At the r²SCAN+rVV10 level, monoclinic Cs3LaNp2Se6 [C2/m] shows a Np-projected spin moment magnitude from a calculation with spin-orbit coupling of 3.60 Bohr magnetons and a total spin moment (SOC included) of 7.76 μB per formula unit.

According to r²SCAN+rVV10 shifted to the HSE06 gap, monoclinic K2PbPuS4 [P2/m] has a refractive index nb at 589 nm of 2.34, a refractive index at 589 nm at 39° to the c axis of 2.39 and an index of refraction at 21° to the a-axis for a wavelength of 589 nm of 2.74.

According to DFT-r2SCAN, tetragonal NbNi12Ga3 [P4/mmm] has a magnetic polarization J of 0.12 T and an electron spin polarisation at εF of -66 %.

At the r²SCAN+U level, orthorhombic Bi6FeTi4O18 [Fmm2] shows a formation enthalpy of -2.16 eV/atom.

At the DFT-r2SCAN level, Ca2Pt3Sb [R-3m] shows an average volume of calcium atoms by Bader partitioning of 13.3 Å³, an average volume of platinum atoms by Bader partitioning of 23.8 Å³ and an average volume of antimony atoms by Bader partitioning of 21.5 Å³.

At the r²SCAN+U shifted to the HSE06 gap level, LaCe2UO8 [Pmmm] shows a n (E ∥ a, λ = 589 nm) of 2.37, a refractive index nb at 589 nm of 2.50 and a n (E ∥ c, λ = 589 nm) of 2.53.

At the DFT-r2SCAN level, CaGa4Al [P6/mmm] shows a ρλ along the worst axis of 17.5 ×10⁻¹⁶ Ω m².

At the r²SCAN+rVV10 shifted to the HSE06 gap level, monoclinic C2H9N4O4P [Cc] shows a long-wavelength refractive index of 1.61, an optical permittivity ε_opt of 2.60, a real refractive index (589 nm) of 1.63, a long-wavelength birefringence of 0.161, an optical birefringence at 589 nm of 0.172 and an Abbe's number of 49.